Formula  Space group  System  Method  Result
TiNiCuAl  P4mm, #99  -  PET-OMat-S (machine-learned potential)  modulus of rigidity (Hill average) 31.01 GPa; aggregate Young's modulus Y (VRH) 86.36 GPa; single-crystal elastic constant C11 136.7 GPa; single-crystal elastic constant C12 133.6 GPa; single-crystal elastic constant C13 126.0 GPa; single-crystal elastic constant C33 164.8 GPa
WP  P-6m2  -  r2SCAN  density of states N(E) averaged over approximately EF ± 0.2 eV 0.366 states/eV per atom; mean Fermi velocity ⟨vF⟩ 6.999 10⁵ m/s
Ca2Ge  Fm-3m  +1.5% biaxial strain in the (001) plane  PBE  strain energy Es 3.498 meV per atom; ⟨σ∥⟩ (tension positive) 1.267 GPa
In3P2As  I-4m2, #119  -  LDA  min. optical phonon freq. at Γ (imag. as negative) 54.60 1/cm
VCuI2H  P2/m, #10  -  HSE06  magnetic moment 0.00 μ_B/atom
GaAlN2  P3m1, #156  biaxially strained by +1% in the (0001) plane  GW (G0W0 from PBE)  calculated VBM–CBM gap 4.07 eV
CaAl2Si2-type BaCd2As2  P-3m1, #164  -  PET-OMat-S (machine-learned potential)  average volume per atom 28.5 Å^3/atom
Ag4SnIn  R3  at 8 GPa  r2SCAN+D3(BJ)  density of states N(E) averaged over approximately EF ± 0.2 eV 0.249 states/eV per atom
HgZnSTe  R3m  at 4 GPa  revPBE+D3(BJ)  min. optical phonon freq. at Γ (imag. as negative) 34.79 1/cm
Pb2SnSeTe2  Imm2  -1.6% biaxial strain in the (010) plane  r2SCAN  largest Sn–ligand distance in the first coordination shell 3.197 Å; out-of-plane strain ε⊥ for the (010) orientation 0.228 %
PdNi3Si2  P-3m1  -  SevenNet-0 (machine-learned potential)  compression modulus 217 GPa
Pd3Rh  Pm-3m  -  PBE  density of states N(E) averaged over approximately EF ± 0.2 eV 1.966 states/eV per atom; modulus of rigidity (Hill average) 66.73 GPa; aggregate Young's modulus Y (VRH) 179.0 GPa; single-crystal elastic constant C11 241.3 GPa; single-crystal elastic constant C12 161.0 GPa; single-crystal elastic constant C44 93.75 GPa
CuCrS2  R3m, #160  biaxially strained by +3% in the (0001) plane  LDA  magnetic moment 0.75 μ_B/atom
FeNiB  Fmmm, #69  biaxially strained by -3% in the (010) plane  optB88-vdW  magnetic moment 0.54 μ_B/atom
Zr3HfO8  Amm2, #38  -  PW91  calculated lowest direct bandgap 4.123 eV
Sc2Se2Te  -  2D form, in-plane εxx = εyy = +3.6%  LDA  electron effective mass m* 0.99 m_e